Simulation summary

orthorhombic LaPd₂GeSb in Cmme, Pb dopant on a Ge site, substitution level 1/6
functional: TM
near-Fermi-level density of states (DOS, window half-width ≈ 0.4 eV): 0.445 states/eV per atom

tetragonal La-Pd-In compound La₂Pd₂In in P4/mbm, Pt dopant on a Pd site, substitution level 1/12
functional: HISS
near-Fermi-level density of states (DOS, window half-width ≈ 0.4 eV): 0.499 states/eV per atom

CrB-type ZrSi, Pb dopant on a Si site, substitution level 1/12
functional: mBEEF
near-Fermi-level density of states (DOS, window half-width ≈ 0.4 eV): 0.347 states/eV per atom

CaCo2SiGe in I4mm, Sn substituting for Si, 1 in 5
functional: SCAN+rVV10
near-Fermi-level density of states (DOS, window half-width ≈ 0.4 eV): 0.446 states/eV per atom

triclinic Hf₅C₃Sn₂ in P1̄, neutral Sn antisite on the Hf site (site 2 of 3), 30 atoms per supercell
functional: r2SCAN+D3(BJ)+SOC
near-Fermi-level density of states (DOS, window half-width ≈ 0.4 eV): 0.293 states/eV per atom

tetragonal zirconium nickel germanide (ZrNi₂Ge₃) in I4/mmm, Si dopant on a Ge site (7-fold site), substitution level 1/12
functional: r²SCAN
near-Fermi-level density of states (DOS, window half-width ≈ 0.4 eV): 0.388 states/eV per atom

Fe3Al2Si in P63/mmc, neutral Al vacancy, 36-atom cell
functional: GGA-PBEsol
near-Fermi-level density of states (DOS, window half-width ≈ 0.4 eV): 0.710 states/eV per atom
spin polarisation of the electronic states near the Fermi level: -28.13 %
net magnetic moment of the simulation cell (spin only): 26.32 Bohr magnetons
maximum spin magnetic moment on a single atom: 1.586 Bohr magnetons

rhombohedral In₂Ga₂PSb₃ in R3̄m
functional: LDA
near-Fermi-level density of states (DOS, window half-width ≈ 0.4 eV): 0.509 states/eV per atom

tetragonal Y-Au-Zn compound Y₄Au₃Zn in P4/mmm, neutral Zn-site vacancy, 32 atoms per supercell
functional: LDA
near-Fermi-level density of states (DOS, window half-width ≈ 0.4 eV): 0.774 states/eV per atom

hexagonal indium aluminum carbide (InAl₂C) in P6₃/mmc, Pb dopant on an In site, substitution level 1/8
functional: r²SCAN
near-Fermi-level density of states (DOS, window half-width ≈ 0.4 eV): 0.148 states/eV per atom

hexagonal Ti-Co-In compound Ti₆CoIn₂ in P6̄2m
functional: r²SCAN
near-Fermi-level density of states (DOS, window half-width ≈ 0.4 eV): 1.149 states/eV per atom

La4BiAsSe2 in P2/m, neutral Bi interstitial, 32-atom cell
functional: OFR2
near-Fermi-level density of states (DOS, window half-width ≈ 0.4 eV): 0.468 states/eV per atom

orthorhombic La-Pt-Sn compound La₅Pt₂Sn in Fmmm, neutral La-site vacancy (site 1 of 3), 32 atoms per supercell
functional: GGA-PBEsol
near-Fermi-level density of states (DOS, window half-width ≈ 0.4 eV): 1.041 states/eV per atom

monoclinic YbH₂O₂Cl in P2₁/m, Se dopant on a Cl site, substitution level 1/4
functional: optB88-vdW
near-Fermi-level density of states (DOS, window half-width ≈ 0.4 eV): 0.121 states/eV per atom

rhombohedral bismuth nickel fluoride (BiNiF₆) in R3̄
functional: r2SCAN+rVV10
near-Fermi-level density of states (DOS, window half-width ≈ 0.4 eV): 0.375 states/eV per atom
maximum spin magnetic moment on a single atom: 1.559 Bohr magnetons

tetragonal Sr-Ag-In-Al compound Sr₂Ag₄In₃Al in P4̄m2
functional: HSE
near-Fermi-level density of states (DOS, window half-width ≈ 0.4 eV): 0.430 states/eV per atom